Simulation summary

According to HSE06 on r2SCAN geometries, the nearest metal to an H on metal at an O vacancy holding one H (charge +1) in amorphous In-Ga-Zn oxide (In:Ga:Zn = 2:3:1) (remark: such values missed their lab check; a learned potential made the glass; some sites include a lasting rearrangement of the glass) has a size of the quadrupole coupling C_Q of ⁷¹Ga (mean over 20 sites where that is Ga) of 19.5 MHz, a size of the quadrupole coupling C_Q of ⁷¹Ga (lowest of 20 sites where that is Ga) of 3.1 MHz, a size of the quadrupole coupling C_Q of ⁷¹Ga (highest of 20 sites where that is Ga) of 31.2 MHz, a scatter (1σ) of the size of the quadrupole coupling C_Q of ⁷¹Ga (over 20 sites where that is Ga) of 7.7 MHz, a size of the quadrupole coupling C_Q of ⁷¹Ga (mean over the 13 sites where it's bonded to 3 O and 1 H) of 17.1 MHz and a size of the quadrupole coupling C_Q of ⁷¹Ga (mean over the 7 sites where it's bonded to 4 O and 1 H) of 24.1 MHz.
According to r²SCAN, the metal atom (of those within 4 Å) whose 1s level changes most at an O vacancy (charge +2) in gallium zinc oxide (amorphous, 5 Ga per 1 Zn) (remark: such values missed their lab check; a learned potential made the glass; some sites include a lasting rearrangement of the glass) has a size of the quadrupole coupling C_Q of ⁷¹Ga (mean over 28 sites where that is Ga) of 26.5 MHz, a size of the quadrupole coupling C_Q of ⁷¹Ga (lowest of 28 sites where that is Ga) of 10.1 MHz, a size of the quadrupole coupling C_Q of ⁷¹Ga (highest of 28 sites where that is Ga) of 59.1 MHz, a scatter (1σ) of the size of the quadrupole coupling C_Q of ⁷¹Ga (over 28 sites where that is Ga) of 12.4 MHz, a size of the quadrupole coupling C_Q of ⁷¹Ga (mean over the 22 sites where it's bonded to 4 O) of 26.4 MHz and a size of the quadrupole coupling C_Q of ⁷¹Ga (mean over the 5 sites where it's bonded to 5 O) of 20.8 MHz.
According to r²SCAN, the nearest metal to an H on metal at interstitial H (charge -1) in amorphous mixed oxide of indium, gallium and zinc in the atomic proportions 1:3:2 (remark: such values missed their lab check; a learned potential made the glass; some sites include a lasting rearrangement of the glass; most sites probably have a lower form) has a size of the quadrupole coupling C_Q of ⁷¹Ga (mean over 12 sites where that is Ga) of 20.1 MHz, a size of the quadrupole coupling C_Q of ⁷¹Ga (lowest of 12 sites where that is Ga) of 7.0 MHz, a size of the quadrupole coupling C_Q of ⁷¹Ga (highest of 12 sites where that is Ga) of 40.0 MHz, a scatter (1σ) of the size of the quadrupole coupling C_Q of ⁷¹Ga (over 12 sites where that is Ga) of 7.9 MHz, a size of the quadrupole coupling C_Q of ⁷¹Ga (mean over the 5 sites where it's bonded to 3 O and 1 H) of 20.6 MHz and a size of the quadrupole coupling C_Q of ⁷¹Ga (mean over the 6 sites where it's bonded to 4 O and 1 H) of 20.3 MHz.
According to r²SCAN, a metal with a share of the trapped electrons at interstitial H (charge -1; with two electrons trapped on metals) in gallium zinc oxide (amorphous, 2 Ga per 1 Zn) (remark: such values missed their lab check; a learned potential made the glass; some sites aren't minima in HSE06; most sites include a lasting rearrangement of the glass) has a size of the quadrupole coupling C_Q of ⁷¹Ga (mean over 39 sites where that is Ga) of 26.7 MHz, a size of the quadrupole coupling C_Q of ⁷¹Ga (lowest of 39 sites where that is Ga) of 11.8 MHz, a size of the quadrupole coupling C_Q of ⁷¹Ga (highest of 39 sites where that is Ga) of 50.9 MHz, a scatter (1σ) of the size of the quadrupole coupling C_Q of ⁷¹Ga (over 39 sites where that is Ga) of 8.8 MHz, a size of the quadrupole coupling C_Q of ⁷¹Ga (mean over the 34 sites where it's bonded to 3 O) of 25.5 MHz and a size of the quadrupole coupling C_Q of ⁷¹Ga (mean over the 3 sites where it's bonded to 4 O) of 25.3 MHz.